| formula | symmetry | system | functional | remark | magnetic moment per atom [μ_B/atom] |
|---|---|---|---|---|---|
| FeKLu2Se6 | No. 148 | - | DFT (r2SCAN) | - | 0.33 |
| NiZrF6 | Fm-3m | +0.75% biaxial strain in the (001) plane | DFT (r2SCAN) | - | 0.25 |
| Cr2NNiPt | No. 123 | - | rev-vdW-DF2 | - | 0.83 |
| Cr2FeO6Sn | No. 146 | - | PBEsol+SOC | - | 0.20 |
| BaCaFeSe6Sr | No. 216 | - | DFT-LDA | - | 0.25 |
| Cr2Ge2STe3 | No. 160 | - | optB88-vdW | - | 1.00 |
| PbCrF6 | R-3 | - | MS-B86bl | - | 0.25 |
| GeMnZn | No. 139 | - | DFT (PBEsol) | - | 0.72 |
| TiV3C2 | P3m1 | on the lattice of TiTa3C2 | mBEEF | - | 0.18 |
| Fe3Ni2Pt | No. 65 | - | DFT-LDA | - | 1.55 |
| Hf2SSe5V | No. 156 | on the lattice of Hf2SnSSe5 | DFT-LDA | - | 0.12 |
| Mn2CoZn | P4mm | +1.5% biaxial strain in the (100) plane, other dimensions held | rev-vdW-DF2 | - | 1.73 |
| Al3MnOs2 | No. 65 | - | MS1 | - | 0.00 |
| GdAuF6 | R-3 | - | DFT (PBEsol) | doubtful | 0.62 |
| Ni2V | No. 63 | - | TASK | - | 0.22 |
| FeTe | No. 194 | on the lattice of PdTe | DFT (PBEsol) | - | 1.24 |